DFT results

Within DFT-LDA, Sr2OsO6 (space group P-3) is found to have a formation energy of -2.28 eV per atom.